Calculated properties

Compound, Space group, System, Functional, Remark, Result
MoLi2Na2O4, C2/m, -, PBEsol+DMFT, -, largest lasting moment of a d shell in the paramagnet 1.788 μB; largest instantaneous moment of a d shell 2.146 μB
HgNiPt4, P4/mmm, in the Pt4NiZn lattice, PBEsol+DMFT, -, largest lasting moment of a d shell in the paramagnet 0.320 μB; largest instantaneous moment of a d shell 1.053 μB; mass enhancement of the quasiparticles 1.283
TaMnIr2, Pmmm, "+1.5% biaxial strain in the (001) plane, other dimensions held", PBEsol+DMFT, not the ground state, largest lasting moment of a d shell in the paramagnet 2.244 μB; largest instantaneous moment of a d shell 2.819 μB
Y2PdAg, Fm-3m, on the lattice of Sc2PdAg, PBEsol+DMFT, -, largest lasting moment of a d shell in the paramagnet 0.012 μB; largest instantaneous moment of a d shell 0.779 μB; mass enhancement of the quasiparticles 1.004
Ti5Fe4Rh, P4/mmm, -, PBEsol+DMFT, -, largest lasting moment of a d shell in the paramagnet 0.372 μB; largest instantaneous moment of a d shell 1.725 μB; mass enhancement of the quasiparticles 1.416
Al3NiPt2, P4/mmm, -, PBEsol+DMFT, -, largest lasting moment of a d shell in the paramagnet 0.035 μB; largest instantaneous moment of a d shell 0.929 μB; mass enhancement of the quasiparticles 1.052
MnGaGe, P4/nmm, +1% biaxial strain in the (001) plane, PBEsol+DMFT, -, largest lasting moment of a d shell in the paramagnet 1.855 μB; largest instantaneous moment of a d shell 2.550 μB
Ti2InN, P63/mmc, +0.8% biaxial strain in the (10-10) plane, PBEsol+DMFT, -, largest lasting moment of a d shell in the paramagnet 0.123 μB; largest instantaneous moment of a d shell 1.563 μB; mass enhancement of the quasiparticles 1.213
Tl5CoFe4, P4/mmm, -, PBEsol+DMFT, -, largest lasting moment of a d shell in the paramagnet 2.112 μB; largest instantaneous moment of a d shell 2.453 μB
Co2Fe2Cr3, Cm, -, PBEsol+DMFT, -, largest lasting moment of a d shell in the paramagnet 1.565 μB; largest instantaneous moment of a d shell 2.234 μB
NiZr3O, Cmcm, -, PBEsol+DMFT, -, largest lasting moment of a d shell in the paramagnet 0.048 μB; largest instantaneous moment of a d shell 1.059 μB; mass enhancement of the quasiparticles 1.057
AlNb2C MAX phase, -, "under uniaxial strain of +3.6% in the [11-20] direction, other dimensions fixed", PBEsol+DMFT, -, largest lasting moment of a d shell in the paramagnet 0.065 μB; largest instantaneous moment of a d shell 1.698 μB; mass enhancement of the quasiparticles 1.083